{"compound": "Ir3Zn2", "space_group": "R-3m", "method": "PET-OMAD-S (machine-learned potential)", "arithmetic mean of the Voigt and Reuss shear moduli [GPa]": 109.6, "Young's modulus (Voigt–Reuss–Hill average) [GPa]": 286.7, "elastic stiffness constant C11 [GPa]": 441.9, "elastic stiffness constant C12 [GPa]": 154.6, "elastic stiffness constant C13 [GPa]": 152.9, "elastic stiffness constant C33 [GPa]": 433.0}
{"compound": "Mg2ZrPt3", "space_group": "P4/mmm", "system": "neutral point defect V_Pt (next to 4 Mg, 4 Pt and 4 Zr), pure-element reservoirs, 24-atom supercell", "method": "revTPSS", "remark": "doubtful: it includes the strain energy of another functional's geometry", "energy of formation [eV]": 2.59}
{"compound": "Hf2Sn2S3Se5", "space_group": "P3m1", "system": "neutral point defect Se_Sn (next to 6 Se), calculated in a cell of 36 atoms", "method": "HSE06+D3(BJ)", "computed maximum gap around the Fermi energy [eV]": 1.141, "computed energy separation between the highest filled and lowest empty states [eV]": 1.141}
{"compound": "Cs2HfCl4Br2(100) slab", "space_group": "C2/m", "system": "6.4 Å thick film", "method": "r2SCAN+SOC", "computed minimum vertical band gap [eV]": 4.139}
{"compound": "AlB2-type TiB2", "space_group": "P6/mmm", "system": "Se substituting for B, 1 in 16", "method": "DFT (r2SCAN)", "density of states within about 0.4 eV of the Fermi energy [states/eV per atom]": 0.281}
{"compound": "Be12Fe", "space_group": "I4/mmm", "system": "point defect Pt_Fe, sublattice concentration 1/4", "method": "DFT-PBEsol", "density of states within about 0.4 eV of the Fermi energy [states/eV per atom]": 0.179}
{"compound": "Ca2VMnO7", "space_group": "Cm", "system": "neutral point defect Vac_O (site 2 of 5), calculated in a cell of 33 atoms", "method": "PBEsol+U", "net μ_spin per cell [Bohr magnetons]": 8, "largest local magnetic moment (spin contribution) [Bohr magnetons]": 2.863}
{"compound": "TiIn3", "space_group": "I4/mmm", "system": "(100) surface, 6.2 Å film", "method": "HISS", "remark": "doubtful: it includes the strain energy of another functional's geometry", "surface energy σ [J m-2]": 1.14}
{"compound": "BaCaCuO3", "space_group": "C2/m", "system": "(100) surface, 6.2 Å film", "method": "hybrid DFT (HSE06)", "computed energy gap [eV]": 0.00}
{"compound": "In2Ga4PAs5", "space_group": "P3m1", "system": "point defect Pb_In (next to 1 As and 3 P), sublattice concentration 1/8", "method": "GAM", "ΔE_sub [eV]": 1.23}
{"compound": "Ru6Al5P", "space_group": "C2/m", "method": "hybrid DFT (HSE06)", "density of states within about 0.4 eV of the Fermi energy [states/eV per atom]": 0.429}
{"compound": "O2I", "space_group": "P21/c", "method": "HSE06+D3(BJ)", "computed maximum gap around the Fermi energy [eV]": 2.571, "computed energy separation between the highest filled and lowest empty states [eV]": 2.571}
{"compound": "SrRhF6(11-20) slab", "space_group": "R-3m", "system": "7.2 Å thick film", "method": "hybrid DFT (HSE06)", "net magnetic moment μ [μB/atom]": 0.12}
{"compound": "YAlN2(010) slab", "space_group": "Pna21", "system": "3.5 Å thick film", "method": "hybrid DFT (HSE06)", "VBM depth below vacuum [eV]": 4.12}
{"compound": "HfCo4Ge6(001) slab", "space_group": "I-42m", "system": "12.8 Å thick film", "method": "WC", "density of states within about 0.2 eV of the Fermi energy [states/eV per atom]": 0.451}
{"compound": "In4AlP3As2", "space_group": "Imm2", "system": "neutral Al-on-P antisite (next to 4 In), 30-atom cell, from the pure elements", "method": "DFT (r2SCAN)", "remark": "doubtful", "energy of formation [eV]": 2.99}
{"compound": "Co5Te6", "system": "(10-11) thin film, around 11 angstroms thick, outermost tellurium swapped out for selenium", "method": "hybrid DFT (HSE06)", "work function Φ [eV]": 4.94}
{"compound": "HfNb2WC4", "space_group": "Cm", "method": "DFT (r2SCAN)", "unit-cell edge length a [Å]": 10.51, "unit-cell edge length b [Å]": 3.168, "cell parameter along the c axis [Å]": 5.493, "calculated density [g cm⁻³]": 10.99, "mean NN distance [Å]": 2.209, "lattice angle β of the conventional cell [degrees]": 100.1}
{"compound": "CrSnO2", "space_group": "P63/mmc", "system": "Bi substituting for Sn, 1 in 8", "method": "DFT-PBEsol", "density of states within about 0.4 eV of the Fermi energy [states/eV per atom]": 0.195, "spin polarisation near the Fermi level [%]": 41.59, "net μ_spin per cell [Bohr magnetons]": 23.57, "largest local magnetic moment (spin contribution) [Bohr magnetons]": 2.562}
{"compound": "Pd8AuIn2", "space_group": "Immm", "method": "DFT (r2SCAN)", "heat of formation [eV atom⁻¹]": -0.32}
{"compound": "YScAgCu(110) slab", "space_group": "F-43m", "system": "4.8 Å thick film", "method": "HSE12", "work function Φ [eV]": 3.35}
{"compound": "K2CuIrH6", "space_group": "P-3m1", "method": "DFT (LDA)", "computed energy gap [eV]": 1.63}
{"compound": "AgSbO3", "space_group": "C2/m", "system": "neutral point defect Ag_Sb, pure-element reservoirs, 30-atom supercell", "method": "r2SCAN+D4", "energy of formation [eV]": 6.54}
{"compound": "CaLa3Pt8", "space_group": "R3m", "system": "neutral point defect V_Pt (site 2 of 4), calculated in a cell of 48 atoms", "method": "rev-vdW-DF2", "density of states within about 0.4 eV of the Fermi energy [states/eV per atom]": 0.538}